BeMoO4 in I-4 by G0W0 with the Bethe-Salpeter equation (from r2SCAN) => energy of the lowest direct exciton by G0W0 and the Bethe-Salpeter equation 4.46 eV, calculated binding energy of the exciton that the optical gap counts 2.84 eV
orthorhombic K2NaAlP2 in Ibam, no. 72 by G0W0 with the Bethe-Salpeter equation (from r2SCAN) => energy of the lowest direct exciton by G0W0 and the Bethe-Salpeter equation 2.78 eV, calculated binding energy of the exciton that the optical gap counts 0.29 eV
NaInS2 in R-3m by G0W0 with the Bethe-Salpeter equation (from r2SCAN) => energy of the lowest direct exciton by G0W0 and the Bethe-Salpeter equation 3.30 eV, calculated binding energy of the exciton that the optical gap counts 0.24 eV
rhombohedral Cs2NaInH6 in R-3m, no. 166 by G0W0 with the Bethe-Salpeter equation (from r2SCAN) => energy of the lowest direct exciton by G0W0 and the Bethe-Salpeter equation 3.45 eV, calculated binding energy of the exciton that the optical gap counts 0.40 eV
triclinic BBO in P-1, no. 2 by G0W0 with the Bethe-Salpeter equation (from r2SCAN) => energy of the lowest direct exciton by G0W0 and the Bethe-Salpeter equation 6.90 eV, calculated binding energy of the exciton that the optical gap counts 1.16 eV
fergusonite yttrium niobate in C2/c, no. 15 by G0W0 with the Bethe-Salpeter equation (from r2SCAN) => energy of the lowest direct exciton by G0W0 and the Bethe-Salpeter equation 4.87 eV, calculated binding energy of the exciton that the optical gap counts 0.94 eV
monoclinic ordered KMg0.5Cd0.5Br3 in P21/m, no. 11 by G0W0 with the Bethe-Salpeter equation (from r2SCAN) => energy of the lowest direct exciton by G0W0 and the Bethe-Salpeter equation 4.94 eV, calculated binding energy of the exciton that the optical gap counts 0.73 eV
tetragonal Cs2MgH4 in I4/mmm, no. 139 by G0W0 with the Bethe-Salpeter equation (from r2SCAN) => energy of the lowest direct exciton by G0W0 and the Bethe-Salpeter equation 4.86 eV, calculated binding energy of the exciton that the optical gap counts 0.57 eV